DFT results

| Compound | Method | Remark | Result |
|---|---|---|---|
| trigonal GeO₂(101̄0)/orthorhombic Ta₃N₅(110) heterojunction | r2SCAN+rVV10 with HSE06 band edges | - | valence-band edge of GeO₂ above that of Ta₃N₅ -2.44 eV; conduction-band edge of GeO₂ above that of Ta₃N₅ 0.754 eV |
| In₀.₅Ga₀.₅P₀.₇₅Sb₀.₂₅/AlP on a (001) GaAs substrate | HSE06+SOC | - | conduction-band edge of AlP above that of In₀.₅Ga₀.₅P₀.₇₅Sb₀.₂₅ -0.420 eV; valence-band edge of In₀.₅Ga₀.₅P₀.₇₅Sb₀.₂₅ above that of AlP 1.12 eV; computed band gap of In₀.₅Ga₀.₅P₀.₇₅Sb₀.₂₅ 1.19 eV; computed band gap of AlP 1.89 eV |
| monolayer WSeTe stacked on monolayer MoSe₂ | HSE06 with r2SCAN's spin-orbit shift | - | computed band gap of MoSe₂ 1.79 eV; computed band gap of WSeTe 1.49 eV |
| R-3m SrSn2As2(0001) on P42/mnm MgF2(100) | r2SCAN+rVV10 with HSE06 band edges | this method failed a lab check: a barrier's change between two metals on one substrate | electron Schottky barrier 2.00 eV; hole Schottky barrier 7.63 eV |
| body-centered tetragonal In(101)/tetragonal AlInAs₂(112) [zincblende (110)] | r2SCAN+rVV10 | this method failed a lab check: work of separation | work of separation per unit area 0.719 J/m^2 |
| α-SnWO₄(010)/orthorhombic Ta₃N₅(001), fit 2 | r2SCAN+rVV10 | - | work of separation per unit area 1.10 J/m^2; minimum distance across the interface d_min 2.04 Å; interface dipole 0.141 eV |
| fcc Pt(110)/cubic Ge(110), fit 2 | r2SCAN+rVV10 | - | minimum distance across the interface d_min 2.50 Å; interface dipole 0.756 eV |
| P4/nmm SnO(001) on Fd-3m La2Sn2O7(100) | r2SCAN+rVV10 | - | minimum distance across the interface d_min 2.07 Å |